Crystal & Space group & System & Theory & E_form [eV] \\
\hline
Mg2Pt9Sb & P4/mmm & neutral Pt vacancy (site 2 of 4), 24-atom cell, from the pure elements & DFT (PBEsol) & 1.64 \\